Ru-Co-Ni compound RuCoNi (space group P3m1), +1% (0001) biaxial strain
functional: PBEsol
strain normal to the (0001) plane: -0.564 %

NaBiS2 (space group R-3m), +1.6% biaxial strain in the (0001) plane
functional: PBEsol
strain normal to the (0001) plane: -1.403 %

SiGe (space group P3m1), +0.75% (0001) biaxial strain
functional: PBEsol
strain normal to the (0001) plane: -0.309 %

MoReS2Te2 (space group P3m1), +1.5% (0001) biaxial strain
functional: PBE+D3(BJ)
strain normal to the (0001) plane: -1.146 %

InAlPSb (space group R3m), +1.2% biaxial strain in the (0001) plane
functional: PBEsol
strain normal to the (0001) plane: -0.682 %

NaSrP (sodium strontium phosphide) (space group P-62m), +0.5% (0001) biaxial strain
functional: PBE
strain normal to the (0001) plane: -0.230 %

rhombohedral barium titanate, -1.5% (0001) biaxial strain
functional: PBE
strain normal to the (0001) plane: 0.410 %

Sn5SiGe6 (space group P31m), -1% (0001) biaxial strain
functional: PBE
strain normal to the (0001) plane: 0.454 %